Calculated properties

elementary step H2O* → OH* + H* on Ir(211) precovered with 1.6 cyclopentadienyl groups per nm², 1.82 nm² of surface per periodic cell; harmonic transition-state theory on optB88-vdW//rev-vdW-DF2 (remark: the same calculation in rev-vdW-DF2 missed its lab check on clean surfaces' barriers; any barrier to entering the layer is left out); log10 of the reactive sticking probability at 300 °C, assuming no blocking by the layer: -1.3
the reaction CH3CH2OH* → CH2CH2OH* + H* on Ru(0001) precovered with 5.9 Cl per nm², 1.02 nm² cell; harmonic transition-state theory on r2SCAN+rVV10//rev-vdW-DF2 (remark: the same calculation in rev-vdW-DF2 missed its lab check on clean surfaces' barriers; the barrier may be too high, as the path starts above the reactants' lowest state; any barrier to entering the layer is left out); log10 of the reactive sticking probability at 300 °C, assuming no blocking by the layer: -1.4
reaction Rh(cod)(Cp)* → Rh(Cp)* + cod* on Rh(211) precovered with 1.1 (Cp) per nm², 1.78 nm² cell, cod: 1,5-cyclooctadiene; harmonic transition-state theory on optB88-vdW//rev-vdW-DF2 (remark: the same calculation in rev-vdW-DF2 missed its lab check on clean surfaces' barriers; DFT didn't follow the whole path; may be too fast, as any rise to the separated fragments isn't counted); log10 of the reactive sticking probability at 300 °C, assuming no blocking by the layer: 0.0
reaction MoCp2Cl2* → MoCp2Cl* + Cl* on Mo(110) precovered with 11.4 H per nm², 1.75 nm² of surface per periodic cell; harmonic transition-state theory on rev-vdW-DF2 (remark: this method missed its lab check on clean surfaces' barriers; any barrier to entering the layer is left out; may be too fast, as any rise to the separated fragments isn't counted); log10 of the reactive sticking probability at 300 °C, assuming no blocking by the layer: 0.0
reaction AlH3(N(CH3)3)* → AlH2(N(CH3)3)* + H* on Al-terminated γ-TiAl(110) precovered with 8.8 Cl per nm², 1.37 nm² of surface per periodic cell; harmonic transition-state theory on optB88-vdW//rev-vdW-DF2 (remark: the same calculation in rev-vdW-DF2 missed its lab check on clean surfaces' barriers; the layer has a lower arrangement that the search missed; the surface itself rearranges; counts from the reactant's rearranged layer; the search may have missed a lower arrangement of the layer; may include a further rebuilding of the surface; the layer is metastable; no saddle, as the path falls straight to the products; may be too fast, as any rise to the separated fragments isn't counted); log10 of the reactive sticking probability at 300 °C, assuming no blocking by the layer: 0.0
surface reaction Co(CH2CHCH2)(CO)3_ad → Co(CH2CHCH)(CO)3_ad + H_ad on Si-terminated CoSi2(111) in the presence of 8.1 coadsorbed Cl per nm², 1.49 nm² of surface per periodic cell; harmonic transition-state theory on r2SCAN+rVV10//rev-vdW-DF2 (remark: the same calculation in rev-vdW-DF2 missed its lab check on clean surfaces' barriers; the barrier may be too high, as the path starts above the reactants' lowest state; the layer rearranges into a higher form than its reference, and a lower one may exist; may be too fast, as any rise to the separated fragments isn't counted); log10 of the reactive sticking probability at 300 °C, assuming no blocking by the layer: -19.3
reaction Ru(dmbd)(CO)3* → Ru(CO)3* + dmbd* on Al-terminated RuAl(100) precovered with 1.2 dmbd per nm², 1.61 nm² cell, dmbd: 2,3-dimethylbutadiene; harmonic transition-state theory on rev-vdW-DF2 (remark: this method missed its lab check on clean surfaces' barriers; any barrier to entering the layer is left out; may be too fast, as any rise to the separated fragments isn't counted); log10 of the reactive sticking probability at 300 °C, assuming no blocking by the layer: -0.2
reaction Cu(hfac)(cod)* → Cu(CF3C(O)CC(CF3)O)(cod)* + H* on Al-terminated θ-CuAl2(001) precovered with 1.6 CH3CH(CH2)CH3 per nm², 1.83 nm² cell, cod: 1,5-cyclooctadiene, hfac: hexafluoroacetylacetonate; harmonic transition-state theory on r2SCAN+rVV10//rev-vdW-DF2 (remark: the same calculation in rev-vdW-DF2 missed its lab check on clean surfaces' barriers; the layer has a lower arrangement that the search missed; the layer rearranges into a lower form than its reference; may be too fast, as any rise to the separated fragments isn't counted); log10 of the reactive sticking probability at 300 °C, assuming no blocking by the layer: 0.0